Calculated properties

With DFT-PBEsol, we obtain for YGaP2 in P3m1, No. 156 (remark: doubtful) a static dielectric constant κ of 14.5.
With r²SCAN+D3(BJ)-ATM, we obtain for fluorite-type SrCl2 in Fm-3m a static dielectric constant κ of 7.1. Measurements on SrCl2 (Fm-3m) find a static permittivity of 9.19 (298 K).
With DFT-PBE, we obtain for KNaCl2 in P-3m1 (+1.5% biaxial strain in the (0001) plane) a static dielectric constant κ of 6.7.
With DFT-PBEsol, we obtain for BeZn3S4 in P3m1, No. 156 a static dielectric constant κ of 8.5.